Simulation summary

atomic O adsorbed on 4H-SiC(0001), with one OH on each top Si atom, coverage 1.02 per nm²
functional: r²SCAN+rVV10
remark: an idealized termination; at best metastable, as a reacted form is lower in r2SCAN+rVV10
shortest bond from adsorbate O to surface O: 1.47 Å
shortest hydrogen bond (O-H···O, from the surface's H to the acceptor): 1.53 Å